Simulation summary

[r²SCAN] ScLiGa₂ in R-3m, No. 166: average volume per atom = 17.5 Å³/atom
[HSE06] OsSi₄P₄ in P1, No. 1, +3% [010] uniaxial strain: calculated lowest direct bandgap = 2.590 eV
[GGA-PBEsol] CaYSn2 in P4/mmm: ΘD (elastic) = 239.8 K
[SCAN+rVV10] A15 Ta₃Au, -0.5% [001] uniaxial strain: electronic density of states near the Fermi level (within about 0.2 eV) = 1.363 states/eV per atom, energy relative to the unstrained structure = 0.552 meV per atom, σ (uniaxial, tension positive) = -1.956 GPa